Relaxed structures from a DFT study of the step RuO4 → RuO3* + O* on bare Ru(0001)

They can include metastable forms, forms that only their symmetry keeps from distorting, and reference structures, such as a clean host or a free molecule. Many lattices were held, and may come from another functional. Learned potentials proposed many of the starting structures, and made any amorphous part.

A slab (4 O and 65 Ru atoms), relaxed in r2SCAN+rVV10 with the first 32 atoms held:
69
Lattice="10.788 0 0 -5.394 9.3427 0 0 0 20" pbc="T T F"
Ru 0 1.557 4.75
Ru 2.697 1.557 4.75
Ru 5.394 1.557 4.75
Ru 8.091 1.557 4.75
Ru -1.348 3.893 4.75
Ru 1.349 3.893 4.75
Ru 4.046 3.893 4.75
Ru 6.743 3.893 4.75
Ru -2.697 6.229 4.75
Ru 0 6.229 4.75
Ru 2.697 6.229 4.75
Ru 5.394 6.229 4.75
Ru -4.045 8.564 4.75
Ru -1.348 8.564 4.75
Ru 1.349 8.564 4.75
Ru 4.046 8.564 4.75
Ru 1.349 0.779 6.876
Ru 4.045 0.779 6.876
Ru 6.743 0.779 6.876
Ru 9.44 0.779 6.876
Ru 0 3.114 6.876
Ru 2.697 3.114 6.876
Ru 5.394 3.114 6.876
Ru 8.091 3.114 6.876
Ru -1.348 5.45 6.876
Ru 1.349 5.45 6.876
Ru 4.046 5.45 6.876
Ru 6.743 5.45 6.876
Ru -2.697 7.786 6.876
Ru 0 7.786 6.876
Ru 2.697 7.786 6.876
Ru 5.394 7.786 6.876
Ru 0.009 1.547 8.989
Ru 2.702 1.545 8.987
Ru 5.401 1.554 8.984
Ru 8.096 1.555 8.997
Ru -1.347 3.899 9.016
Ru 1.353 3.905 9.007
Ru 4.051 3.891 8.99
Ru 6.747 3.884 8.992
Ru -2.674 6.217 9.015
Ru 0.012 6.215 8.971
Ru 2.697 6.223 8.99
Ru 5.414 6.227 8.984
Ru -4.053 8.57 9.001
Ru -1.332 8.553 9.015
Ru 1.349 8.558 9.021
Ru 4.06 8.56 8.992
Ru 4.061 0.724 11.042
Ru 1.336 0.754 11.031
Ru 6.722 0.787 11.045
Ru 9.434 0.784 11.039
Ru -0.021 3.054 11.033
Ru 6.779 5.45 11.046
Ru -2.74 7.805 11.034
Ru 2.744 7.843 11.038
Ru 5.403 7.789 11.037
Ru 2.647 3.046 11.081
Ru 5.427 3.105 11.074
Ru 8.095 3.13 11.053
Ru -1.416 5.402 11.118
Ru 4.055 5.513 11.108
Ru 0.007 7.879 11.112
Ru 1.442 5.406 11.157
O -0.031 6.255 12.227
O 2.976 5.536 12.764
O 2.835 2.815 13.001
Ru 4.19 4.065 13.194
O 5.332 4.066 14.412

A slab (4 O and 65 Ru atoms), relaxed in rev-vdW-DF2 with the first 32 atoms held:
69
Lattice="10.788 0 0 -5.394 9.3427 0 0 0 20" pbc="T T F"
Ru 0 1.557 4.75
Ru 2.697 1.557 4.75
Ru 5.394 1.557 4.75
Ru 8.091 1.557 4.75
Ru -1.348 3.893 4.75
Ru 1.349 3.893 4.75
Ru 4.046 3.893 4.75
Ru 6.743 3.893 4.75
Ru -2.697 6.229 4.75
Ru 0 6.229 4.75
Ru 2.697 6.229 4.75
Ru 5.394 6.229 4.75
Ru -4.045 8.564 4.75
Ru -1.348 8.564 4.75
Ru 1.349 8.564 4.75
Ru 4.046 8.564 4.75
Ru 1.349 0.779 6.876
Ru 4.045 0.779 6.876
Ru 6.743 0.779 6.876
Ru 9.44 0.779 6.876
Ru 0 3.114 6.876
Ru 2.697 3.114 6.876
Ru 5.394 3.114 6.876
Ru 8.091 3.114 6.876
Ru -1.348 5.45 6.876
Ru 1.349 5.45 6.876
Ru 4.046 5.45 6.876
Ru 6.743 5.45 6.876
Ru -2.697 7.786 6.876
Ru 0 7.786 6.876
Ru 2.697 7.786 6.876
Ru 5.394 7.786 6.876
Ru 2.702 1.548 9.005
Ru 0.008 1.551 9.005
Ru 5.399 1.555 8.999
Ru 8.095 1.556 9.012
Ru -1.346 3.898 9.032
Ru 1.352 3.906 9.026
Ru 4.05 3.892 9.007
Ru 6.745 3.885 9.008
Ru -2.677 6.217 9.031
Ru 0.011 6.217 8.987
Ru 2.697 6.223 9.009
Ru 5.411 6.227 9.002
Ru -4.053 8.57 9.016
Ru -1.334 8.556 9.031
Ru 1.348 8.558 9.036
Ru 4.057 8.56 9.007
Ru 4.059 0.727 11.077
Ru 1.335 0.754 11.064
Ru 6.724 0.786 11.078
Ru 9.433 0.785 11.074
Ru 2.649 3.049 11.121
Ru -0.021 3.056 11.069
Ru 5.427 3.104 11.11
Ru 8.095 3.127 11.085
Ru 4.054 5.511 11.141
Ru 6.776 5.452 11.081
Ru -2.739 7.805 11.069
Ru 2.74 7.845 11.071
Ru 5.401 7.789 11.07
Ru 0.005 7.872 11.144
Ru -1.413 5.406 11.15
Ru 1.434 5.41 11.194
O -0.036 6.255 12.287
O 2.979 5.542 12.808
O 2.834 2.805 13.05
Ru 4.197 4.059 13.24
O 5.361 4.062 14.455

A slab (4 O and 65 Ru atoms), relaxed in PBEsol with the first 32 atoms held:
69
Lattice="10.788 0 0 -5.394 9.3427 0 0 0 20" pbc="T T F"
Ru 0 1.557 4.75
Ru 2.697 1.557 4.75
Ru 5.394 1.557 4.75
Ru 8.091 1.557 4.75
Ru -1.348 3.893 4.75
Ru 1.349 3.893 4.75
Ru 4.046 3.893 4.75
Ru 6.743 3.893 4.75
Ru -2.697 6.229 4.75
Ru 0 6.229 4.75
Ru 2.697 6.229 4.75
Ru 5.394 6.229 4.75
Ru -4.045 8.564 4.75
Ru -1.348 8.564 4.75
Ru 1.349 8.564 4.75
Ru 4.046 8.564 4.75
Ru 1.349 0.779 6.876
Ru 4.045 0.779 6.876
Ru 6.743 0.779 6.876
Ru 9.44 0.779 6.876
Ru 0 3.114 6.876
Ru 2.697 3.114 6.876
Ru 5.394 3.114 6.876
Ru 8.091 3.114 6.876
Ru -1.348 5.45 6.876
Ru 1.349 5.45 6.876
Ru 4.046 5.45 6.876
Ru 6.743 5.45 6.876
Ru -2.697 7.786 6.876
Ru 0 7.786 6.876
Ru 2.697 7.786 6.876
Ru 5.394 7.786 6.876
Ru 0.008 1.55 8.981
Ru 2.701 1.546 8.983
Ru 5.4 1.556 8.977
Ru 8.094 1.556 8.99
Ru -1.347 3.898 9.008
Ru 1.353 3.905 9.004
Ru 4.05 3.891 8.985
Ru 6.745 3.886 8.986
Ru -2.677 6.217 9.006
Ru 0.012 6.216 8.966
Ru 2.697 6.224 8.986
Ru 5.413 6.227 8.98
Ru -4.053 8.57 8.991
Ru -1.333 8.555 9.005
Ru 1.349 8.559 9.011
Ru 4.058 8.56 8.983
Ru 4.061 0.724 11.03
Ru 1.333 0.754 11.019
Ru 6.722 0.786 11.031
Ru 9.434 0.784 11.026
Ru -0.024 3.052 11.023
Ru 8.094 3.128 11.039
Ru 6.778 5.45 11.036
Ru -2.74 7.806 11.022
Ru 2.743 7.848 11.025
Ru 5.401 7.79 11.024
Ru 2.645 3.046 11.079
Ru 5.427 3.104 11.066
Ru -1.411 5.407 11.101
Ru 1.438 5.413 11.147
Ru 4.051 5.515 11.096
Ru 0.005 7.87 11.094
O -0.033 6.254 12.215
O 2.98 5.525 12.748
O 2.828 2.815 12.992
Ru 4.187 4.053 13.168
O 5.33 4.054 14.389
